Calculated properties

4H-SiC, Sb_Si, 4H polytype, hexagonal (h) Si site, charge +1 by PBEsol (partly with r2SCAN force constants) + T-matrix (remark: not checked against measurements; the defect's scattering is probably a little low; a weak resonance can come from the cell's size; from a small supercell, whose images affect the defect strongly) => resonant phonon-scattering frequency 4.6 THz